First-principles data

D022-TiGa3 (I4/mmm) by r²SCAN, from the optical spectrum → plasma energy of the free electrons 4.82 eV
lithium nitrate (LiNO3) (No. 167) by r²SCAN+rVV10 → lattice thermal conductivity along a at 300 K by the Boltzmann equation in r2SCAN 3.49 W/(m K), lattice thermal conductivity along b at 300 K by the Boltzmann equation in r2SCAN 3.49 W/(m K), lattice thermal conductivity along c at 300 K by the Boltzmann equation in r2SCAN 3.78 W/(m K), free path beyond which half of the heat is carried at 300 K by the Boltzmann equation in r2SCAN 6.3 nm, mean lattice thermal conductivity with one isotope of each element at 300 K by the Boltzmann equation in r2SCAN 3.59 W/(m K), share of the heat-carrying phonons' scattering that is by four-phonon collisions at 300 K by the Boltzmann equation in r2SCAN 18.8 %; vs observed: thermal conductivity 1.35 W/(m K)
rutile ruthenium dioxide by DFT-PBEsol → net moment 0.0 μB/atom
(CH3NH3)2HgCl4 (No. 64) by HSE06+D3 → energy of formation -0.5 eV/atom
In3GaP4 (I-42m), (110) surface by DFT-r2SCAN → surface energy 0.8 J/m2
AlW3V4 (No. 229) by DFT-r2SCAN → energy of formation -0.2 eV/atom
BeCd3S4 (No. 31) by DFT-HSE06 → calculated band gap 2.8 eV
Ga2Cu5Pd (No. 55), (101) surface by DFT-r2SCAN → surface energy 1.5 J/m2
BaGeTeO6 (No. 149), temperature: 300 by Boltzmann equation in the hybrid HSE06 → mean lattice thermal conductivity in HSE06 at 300 K 8.05 W/(m K), lattice thermal conductivity in its worst direction at 300 K by the Boltzmann equation in HSE06 4.24 W/(m K), ratio of the best direction's lattice thermal conductivity to the worst's at 300 K by the Boltzmann equation in HSE06 2.35, mean width of the phonons, as a share of their frequency, at 300 K by the Boltzmann equation in HSE06 1.11 %, share of the lattice thermal conductivity that is tunnelling between modes at 300 K by the Boltzmann equation in HSE06 2.20 %
AlZr6O (No. 148) by DFT-r2SCAN → density 6.19 g/cm³, energy above competing phases 88 meV/atom, states at Fermi level 0.86 per eV per atom
Cr2La3N6 (No. 139) by DFT-r2SCAN → density 6.77 g/cm³, energy above competing phases 111 meV/atom, cohesive energy 5.51 eV/atom, states at Fermi level 0.37 per eV per atom
MnZnSi2O6 (No. 15) by r²SCAN, with HSE06's ε∞ → static permittivity 8
vanadium diphosphide (VP2) (No. 12) by DFT-r2SCAN → bulk modulus 160 GPa
BiAl2Sb (No. 122) by r²SCAN+rVV10 → lattice thermal conductivity along a at 300 K by the Boltzmann equation in r2SCAN 19.09 W/(m K), lattice thermal conductivity along b at 300 K by the Boltzmann equation in r2SCAN 19.09 W/(m K), lattice thermal conductivity along c at 300 K by the Boltzmann equation in r2SCAN 16.86 W/(m K), free path beyond which half of the heat is carried at 300 K by the Boltzmann equation in r2SCAN 320.2 nm, mean lattice thermal conductivity with one isotope of each element at 300 K by the Boltzmann equation in r2SCAN 18.45 W/(m K), share of the heat-carrying phonons' scattering that is by four-phonon collisions at 300 K by the Boltzmann equation in r2SCAN 14.6 %
Ho3S4 (No. 65), (201) surface by DFT-r2SCAN → surface energy 0.6 J/m2
Y10Ta4O25 (Pm) by the Bethe-Salpeter equation (on r²SCAN's bands) → binding energy of the lowest singlet exciton by the Bethe-Salpeter equation 0.787 eV, height of the lowest singlet exciton above the lowest triplet 77.2 meV, separation of the lowest singlet from the first that isn't dark 136 meV
Ti2Pt (I4/mmm), (101) surface by DFT-r2SCAN → surface energy 2.2 J/m2
ordered In0.5Al0.5P (No. 115) by DFT-r2SCAN → shear modulus 42 GPa, Young's modulus 107 GPa
ZnLa5I4 (No. 87) by r²SCAN+rVV10 → volume 33 Å³/atom
VTiGeC (No. 186) by DFT-r2SCAN → mean ε2 of the transitions between bands from 800 to 2500 nm 32.9, mean absorption of a small sphere in water from 700 to 1350 nm 6.1 μm² per μm³, mean absorption of a small sphere in water from 400 to 700 nm 12.6 μm² per μm³
GaBi12O20 (No. 197) by DFT-r2SCAN → net moment 0.0 μB/atom
CdAg2SiSeS3 (No. 8) by r²SCAN+rVV10 → largest acousto-optic figure of merit for longitudinal sound 23.21 10⁻¹⁵ s³/kg, largest Brillouin figure n⁷p²/ρv 861.4 10⁻⁹ m² s/kg, change of the mean refractive index with pressure 6.13 10⁻³ per GPa, largest stress-optic coefficient 67.8 per TPa
tetradymite (Bi2Te2S) (No. 166) by strained cells' stresses (r²SCAN+D4) → longitudinal modulus, as AMSET was given it 50 GPa
ScHo3O6 (No. 148) by r²SCAN+rVV10 → volume 14 Å³/atom